Task: estimate the r2SCAN+rVV10 result for a 3-atom Rh cluster on Cu(100) (lowest heaped or upright form).
Answer: shortest Rh-Rh distance within the cluster 2.41 Å, shortest distance to a surface Cu atom 2.43 Å, net Bader charge on the cluster -0.42 e, net Hirshfeld spin moment on the cluster 2.0 μB and adhesion energy against the free cluster frozen in this shape (positive if bound) 6.28 eV